DFT results

## free-standing (001) slab of tetragonal (P42/nmc) ZrO₂ with 6 cation layers, indexed to lattice parameters 3.6, 3.6 and 5.2 Å, both faces N-substituted, each with 1 × (2 N for 3 O) per 26 Å² cell
r2SCAN+rVV10 results
remark: not checked against measurements
total energy of the corresponding bulk phase relative to the bulk m-phase (P21/c): 60.9 meV per cation

## free-standing (101) slab of polar orthorhombic (Pca21) HfO₂ with 8 cation layers, polar axis [001], (1×2) surface cell of 73 Å² with 3 × (OH⁻ adsorbed on the P+ surface, H⁺ on the P− surface)
r2SCAN+rVV10 results
remark: not checked against measurements
total energy of the corresponding bulk phase relative to the bulk m-phase (P21/c): 44.8 meV per cation